When a neutral As-on-Sb antisite in In2AlAs2Sb (space group P3m1) (24-atom cell, from the pure elements) is calculated with PBEsol, the formation energy is -0.53 eV.
We ran MACE-MPA-0 (machine-learned potential) on a neutral Zn-site vacancy in zinc telluride (space group I-4m2) (biaxially strained by +1.5% in the (001) plane, supercell of 32 atoms, zinc-rich) and found that its formation energy is 1.67 eV.
We ran MACE-MPA-0+D3(BJ) (machine-learned potential) on a neutral Te-on-Se antisite (3-fold site) in InSbSeTe2 (space group Cm) (30-atom supercell, referenced to the pure elements) and found that its formation energy is 0.20 eV.
We ran SCAN on the neutral N interstitial in hexagonal vanadium diboride (24-atom cell, B-rich growth conditions) (remark: doubtful: it includes the strain energy of another functional's geometry) and found that its formation energy is 4.88 eV.
We ran PET-OMat-S (machine-learned potential) on a neutral O vacancy in rutile SnO2 (space group P42/mnm) (24-atom cell, Sn-rich) and found that its formation energy is 1.49 eV.
When a neutral Co-site vacancy in LuCoMnSi2 (space group I-4m2) (25-atom supercell, referenced to the pure elements) is calculated with MACE-MPA-0 (machine-learned potential), the formation energy is 2.26 eV.
When a neutral O-site vacancy (next to 2 Ir and 1 Ru) in RuIrO4 (space group P-42_1m) (24-atom supercell, referenced to the pure elements) is calculated with SevenNet-l3i5 (machine-learned potential), the formation energy is 3.53 eV.
When a neutral Ti-on-Hf antisite (site 2 of 2) in ordered Hf0.5Zr0.25Ti0.25Si2 (space group Pm) (24-atom supercell, referenced to the pure elements) is calculated with PBEsol (remark: doubtful: it includes the strain energy of another functional's geometry), the formation energy is 0.16 eV.
When a neutral Te vacancy in W2SSe2Te (space group P3m1) (24-atom cell, from the pure elements) is calculated with r2SCAN+D3(BJ), the formation energy is 1.88 eV.
We ran PBE on a neutral Ti-site vacancy (site 2 of 4) in ordered Zr0.25Ti1.75N (space group Amm2) (24-atom supercell, referenced to the pure elements) and found that its formation energy is 3.54 eV.
We ran MACE-MPA-0 (machine-learned potential) on a neutral Pt-on-Zn antisite in PtZnGa2Al2 (space group R3m) (24-atom supercell, referenced to the pure elements) and found that its formation energy is -2.36 eV.
When a neutral native Bi interstitial in LuBi2O4Cl (space group P4/mmm) (32-atom supercell, referenced to the pure elements) is calculated with PBE, the formation energy is 4.96 eV.
When a neutral C-site vacancy (site 3 of 3) in tantalum(IV) carbide (space group P6_3mc) (36-atom cell, Ta-rich growth conditions) is calculated with PBE, the formation energy is 1.33 eV.
We ran PBEsol on a neutral Si-on-Ti antisite in ordered TiSi0.5Ge0.5 (space group C2/m) (28-atom supercell, referenced to the pure elements) (remark: doubtful: the cell's symmetry or starting geometry may have kept it from a lower structure) and found that its formation energy is 1.21 eV.
We ran r2SCAN on a neutral Li-on-Pd antisite in full-Heusler LiPd2Ge (32-atom supercell, referenced to the pure elements) and found that its formation energy is 0.07 eV.
We ran LDA on a neutral Mo-on-Nb antisite in NbMoS4 (space group P-6m2) (24-atom supercell, referenced to the pure elements) (remark: doubtful: it includes the strain energy of another functional's geometry) and found that its formation energy is 0.29 eV.
When a neutral Pb-site vacancy (6-fold site) in Pb3ZrTi2O9 (space group Pm) (30-atom supercell, referenced to the pure elements) is calculated with LDA (remark: doubtful: it includes the strain energy of another functional's geometry), the formation energy is 4.17 eV.
When a neutral Te-on-W antisite in TaWS3Te (space group P3m1) (24-atom supercell, referenced to the pure elements) is calculated with rev-vdW-DF2, the formation energy is 4.10 eV.
When a neutral Co-site vacancy in Fe2CoNiB2 (space group Fmm2) (36-atom supercell, referenced to the pure elements) is calculated with PBEsol, the formation energy is 1.69 eV.
When a neutral Au vacancy in Zr2IrAuSn2 (space group R3m) (24-atom cell, from the pure elements) is calculated with r2SCAN+SOC (remark: doubtful: it includes the strain energy of another functional's geometry), the formation energy is 2.59 eV.
When a neutral Ir vacancy in TiIrSi (space group Pnma) (24-atom cell, from the pure elements) is calculated with PET-OMat-S (machine-learned potential), the formation energy is 2.90 eV.
When a neutral Al-site vacancy in ordered Ga0.75Al0.25As (space group P1) (+1% biaxial strain in the (001) plane (cubic {311}), 32-atom supercell, referenced to the pure elements) is calculated with PW91 (remark: doubtful: it includes the strain energy of another functional's geometry), the formation energy is 3.40 eV.
When a neutral Hf-site vacancy (site 2 of 2) in ordered Hf0.8Ti0.2N (space group C2/m) (30-atom supercell, referenced to the pure elements) is calculated with PET-OMat-S (machine-learned potential), the formation energy is 2.05 eV.
We ran PBE on a neutral Sn-on-Si antisite (next to 4 Si) in ordered Sn0.125Si0.875 (space group P-43m) (32-atom cell, Si-rich growth conditions) and found that its formation energy is -0.26 eV.